Computed values

Ti₇Nb₃Ga₃Sb₃ in P6̄2m, No. 189, Ga(Sb)⁰, 32-atom cell by MS0 => density of states within about 0.4 eV of the Fermi energy 0.771 states/eV per atom
CdSnGePAs in P1, S substituting for As, 1 in 7 by optPBE-vdW => density of states within about 0.4 eV of the Fermi energy 0.146 states/eV per atom
TiTaC₂ in I4₁/amd, No. 141, O(C), 1 in 16 by PBEsol => density of states within about 0.4 eV of the Fermi energy 0.275 states/eV per atom
Cu₂ZnO₄ in I4₁/amd, No. 141 by PBEsol (remark: not the ground state; doubtful: the moment doesn't fit the electron count, so bands are partly filled on this k-mesh) => density of states within about 0.4 eV of the Fermi energy 0.529 states/eV per atom, spin polarization P close to the Fermi level 17.08 %, max. atomic spin moment m_s 0.826 μB
CaYAgIn in F4̄3m, No. 216, Y(Ca)⁰, 32-atom cell by HSE06 => density of states within about 0.4 eV of the Fermi energy 0.408 states/eV per atom
VAgGa in P4/nmm, No. 129, Mo(V), 1 in 8 by GAM => density of states within about 0.4 eV of the Fermi energy 0.505 states/eV per atom
Hf₅Si₄ in P6₃/mcm, No. 193, As(Si) (8-fold site), 12.5% As by HSE06 => density of states within about 0.4 eV of the Fermi energy 0.304 states/eV per atom
Ta₃Nb₂Mo₂P₇ in P3m1, No. 156, Zr(Nb) (site 2 of 2), 1 in 6 by HSE06 => density of states within about 0.4 eV of the Fermi energy 0.252 states/eV per atom
Sc₃Hf₅N₈ in R3̄m, No. 166, Vac(N)⁰ (next to 4 Hf and 2 Sc), 32-atom cell by r2SCAN+SOC => density of states within about 0.4 eV of the Fermi energy 0.237 states/eV per atom
MgPt2 in I41/amd, Pb substituting for Mg, 1 in 8 by LDA => density of states within about 0.4 eV of the Fermi energy 0.456 states/eV per atom
IrPt₃ in Pm3̄m, No. 221, Rh(Ir), 1 in 8 by WC => density of states within about 0.4 eV of the Fermi energy 1.447 states/eV per atom
TiWMn₄ in F4̄3m, No. 216, Hᵢ⁰, 24-atom cell by HISS => density of states within about 0.4 eV of the Fermi energy 0.613 states/eV per atom
Pt₅Cu₃ in R3̄m, No. 166, Pd(Pt) (site 2 of 3), 5% Pd by r2SCAN+SOC => density of states within about 0.4 eV of the Fermi energy 0.685 states/eV per atom
PtSeTe in P3̄m1, No. 164 by HSE06+D3(BJ) => density of states within about 0.4 eV of the Fermi energy 0.273 states/eV per atom
SrLa₃Zn₂ in P4/mmm, No. 123, Al(Zn), 1 in 8 by HSE06 => density of states within about 0.4 eV of the Fermi energy 0.861 states/eV per atom
SrPdZnGa in R3m, No. 160, Vac(Pd)⁰, 32-atom cell by HSE06 => density of states within about 0.4 eV of the Fermi energy 0.396 states/eV per atom